First-principles data

When aqueous [CeCl2(OH)(H2O)4]⁺ (pentagonal bipyramidal, singlet) is calculated with B3LYP-D4/C-PCM with no outer waters, the O-H bond length of the most positive H is 0.972 Å, the zero-point energy is 283.6 kJ/mol and the coordination number of Ce is 7.

When aqueous [Au(C2H3O2)2(H2O)2]⁺ (square planar, singlet, ligand bound by 2 carboxyl O; ligand, in any protonation state: acetate) is calculated with B3LYP-D4/C-PCM with no outer waters, the O-H bond length of the most positive H is 0.978 Å, the zero-point energy is 400.9 kJ/mol and the coordination number of Au is 4.